Simulation summary

formula  space group  case  functional  remark  result
Rh5Ni4  I4/mmm  (101) surface, 6.6 Å film  HSE06  -  density of states within about 0.2 eV of the Fermi level 0.394 states/eV per atom; spin polarisation near the Fermi level -29.55 %; largest spin moment on one atom 1.272 μB
Zr$_5$AgIn$_4$ intermetallic  P4/mmm, tetragonal  -  rev-vdW-DF2  -  density of states within about 0.2 eV of the Fermi level 0.666 states/eV per atom
calcium plutonium oxide CaPuO$_4$  R$\bar{3}$m, rhombohedral  -  r2SCAN  doubtful  density of states within about 0.2 eV of the Fermi level 0.521 states/eV per atom; spin polarisation near the Fermi level 100 %
Ba$_2$S$_2$Se$_2$Ta  I4/mmm, tetragonal  -  rev-vdW-DF2  -  density of states within about 0.2 eV of the Fermi level 0.488 states/eV per atom
V$_2$WRh intermetallic  P4/mmm, tetragonal  (110) face, 8.6 Å thin film  r2SCAN+SOC  -  density of states within about 0.2 eV of the Fermi level 0.931 states/eV per atom
Pd$_2$NiAu$_3$Sn$_6$ intermetallic  C2/m, monoclinic  (110) face, 4.0 Å thin film  HSE06  -  density of states within about 0.2 eV of the Fermi level 0.348 states/eV per atom
FeCr2Se4  C2/m  (110) surface, 6.8 Å film  HSE06  doubtful: the run may have ended in a false, metastable or unconverged electronic or spin state  density of states within about 0.2 eV of the Fermi level 0.103 states/eV per atom; spin polarisation near the Fermi level 99.94 %; largest spin moment on one atom 3.232 μB
Hf5Zn3  P4/mmm  (110) surface, 9.0 Å film  HSE06  -  density of states within about 0.2 eV of the Fermi level 0.807 states/eV per atom
La$_2$Pd$_6$Zn intermetallic  P$\bar{3}$m1, trigonal  (10$\bar{1}$1) face, 7.6 Å thin film  r2SCAN+SOC  -  density of states within about 0.2 eV of the Fermi level 0.293 states/eV per atom
CoNiCu intermetallic  P4mm, tetragonal  (110) face, 6.9 Å thin film  optB88-vdW  -  density of states within about 0.2 eV of the Fermi level 1.307 states/eV per atom; spin polarisation near the Fermi level -71.81 %; largest spin moment on one atom 1.829 μB
PdIn$_2$ intermetallic  -  (111) slab, ca. 7 Å thick  HSE06  doubtful  density of states within about 0.2 eV of the Fermi level 0.427 states/eV per atom
CaAu$_3$Sn$_3$ intermetallic  P2$_1$/m, monoclinic  (010) face, 9.4 Å thin film  vdW-DF2  -  density of states within about 0.2 eV of the Fermi level 0.416 states/eV per atom
Ti$_2$Ru$_3$Ga intermetallic  P4/mmm, tetragonal  (101) face, 11.5 Å thin film  vdW-DF-C09  -  density of states within about 0.2 eV of the Fermi level 0.508 states/eV per atom
CrMnAl  I4mm  -  MS1  -  density of states within about 0.2 eV of the Fermi level 0.551 states/eV per atom; mean Fermi velocity 3.211 10⁵ m/s
lutetium iron germanide LuFe$_4$Ge$_2$  P4$_2$/mnm, tetragonal  (100) face, 3.5 Å thin film  PBEsol  -  density of states within about 0.2 eV of the Fermi level 0.794 states/eV per atom; spin polarisation near the Fermi level -10.18 %; largest spin moment on one atom 2.424 μB
TaV2Ru  F-43m  (110) surface, 4.3 Å film  r2SCAN  doubtful  density of states within about 0.2 eV of the Fermi level 0.970 states/eV per atom